Simulation summary

With r²SCAN+SOC, we obtain for a neutral As vacancy (site 4 of 5) in Ga3Al3NAs5 (space group Pm) (24-atom cell, from the pure elements) (remark: doubtful: it includes the strain energy of another functional's geometry) a formation enthalpy of 3.18 eV.